r²SCAN+rVV10 predicts that a shorted capacitor of wurtzite Al0.67Sc0.33N (0001) on Al(111) and under Ru(0001) (8 cation planes thick, ordered alloy with zigzag chains of the rarer cation, fcc Al and hcp Ru strained to fit the film, abrupt single-domain model, polarized away from the top interface) (remark: not checked against measurements) has a polarisation perpendicular to the film for its central atomic structure at E = 0, relative to the h-BN-like layered phase of 104.2 μC cm⁻², a D-field in the middle of the film of 103.4 μC cm⁻², a through-thickness strain in the middle of the film relative to bulk strained to the same in-plane lattice of 0.0 % and a bulk ⟨Δz⟩ (mean out-of-plane polar cation–anion offset) of 0.50 Å.